Calculated properties

a learned potential gives HfV4O12 (space group P21) (pair: Hf V) a MLIP energy of the most stable alternative ordering relative to the crystal (smallest cells, or any cell if clearly below the crystal, relaxed with the MLIP but not DFT) of 22 meV atom⁻¹.